Computed values

Within r²SCAN+rVV10, a supported Ir5 cluster on CH3-modified SiO2(101) (α-cristobalite phase, Si-CH3 density 4.9 nm⁻²) (minimum-energy surface-parallel geometry) (remark: the flat form isn't level) is found to have a shortest Ir-Ir bond length in the cluster of 2.34 Å, a d_min to surface H of 1.91 Å, a total Bader charge of the cluster of -0.03 e, a net Hirshfeld spin moment of the cluster of 1.0 μ_B and a cluster adhesion energy referenced to the unrelaxed gas-phase cluster in its supported shape (positive means bound) of 1.35 eV. Ir_n (n = 3) on bare rutile-phase TiO2(110) (minimum-energy surface-parallel geometry) was studied in r²SCAN+rVV10 (remark: depends on the slab's thickness), where its shortest Ir-Ir bond length in the cluster equals 2.40 Å, its d_min to surface O equals 2.04 Å, its total Bader charge of the cluster equals 0.55 e, its net Hirshfeld spin moment of the cluster equals 1.1 μ_B and its cluster adhesion energy referenced to the unrelaxed gas-phase cluster in its supported shape (positive means bound) equals 5.61 eV. Ir_2 supported on Ge(100)(2×1)-H, two H per dimer (one on each dimer atom) (lowest-energy configuration found, surface reaction allowed) was studied in r²SCAN+rVV10 (remark: may include a change of the surface itself; it reacts with the surface, and a lower structure may well be missing), where its shortest Ir-Ir bond length in the cluster equals 2.59 Å, its d_min to surface H equals 1.79 Å, its total Bader charge of the cluster equals -0.89 e, its net Hirshfeld spin moment of the cluster equals 0.0 μ_B and its cluster adhesion energy referenced to the unrelaxed gas-phase cluster in its supported shape (positive means bound) equals 8.94 eV. a 3-atom Ir cluster on TiN(111), with a full layer of F in the places of the next N (lowest form found, including any reaction with the surface) was studied in r²SCAN+rVV10 (remark: it reacts with the surface, and a lower structure may well be missing; an idealized termination), where its shortest Ir-Ir bond length in the cluster equals 2.54 Å, its d_min to surface F equals 1.92 Å, its total Bader charge of the cluster equals -0.99 e, its net Hirshfeld spin moment of the cluster equals 0.6 μ_B and its cluster adhesion energy referenced to the unrelaxed gas-phase cluster in its supported shape (positive means bound) equals 8.00 eV. Within r²SCAN+rVV10, Ir_5 cluster on the clean AlN(10-10) surface (lowest-energy 3D or upright configuration) is found to have a shortest Ir-Ir bond length in the cluster of 2.36 Å, a d_min to surface N of 2.09 Å, a total Bader charge of the cluster of -0.96 e, a net Hirshfeld spin moment of the cluster of 2.9 μ_B and a cluster adhesion energy referenced to the unrelaxed gas-phase cluster in its supported shape (positive means bound) of 10.16 eV. Ir_6 supported on β-Si3N4 (10-10) with 4.5 NH2 per nm² and 4.5 NH per nm² (minimum-energy surface-parallel geometry) was studied in r²SCAN+rVV10 (remark: may include a change of the surface itself; the program warned about an electronic state; the flat form isn't level), where its shortest Ir-Ir bond length in the cluster equals 2.31 Å, its d_min to surface N equals 2.12 Å, its total Bader charge of the cluster equals -0.39 e, its net Hirshfeld spin moment of the cluster equals 0.0 μ_B and its cluster adhesion energy referenced to the unrelaxed gas-phase cluster in its supported shape (positive means bound) equals 5.19 eV. Within r²SCAN+rVV10, a 3-atom Ir cluster on Mo(110) (lowest flat-lying form) is found to have a shortest Ir-Ir bond length in the cluster of 2.71 Å, a d_min to surface Mo of 2.42 Å, a total Bader charge of the cluster of -2.29 e, a net Hirshfeld spin moment of the cluster of 0.0 μ_B and a cluster adhesion energy referenced to the unrelaxed gas-phase cluster in its supported shape (positive means bound) of 17.18 eV. a 6-atom Ir cluster on monolayer WS2 (lowest flat-lying form) was studied in r²SCAN+rVV10, where its shortest Ir-Ir bond length in the cluster equals 2.44 Å, its d_min to surface S equals 2.14 Å, its total Bader charge of the cluster equals 0.17 e, its net Hirshfeld spin moment of the cluster equals 1.2 μ_B and its cluster adhesion energy referenced to the unrelaxed gas-phase cluster in its supported shape (positive means bound) equals 5.67 eV.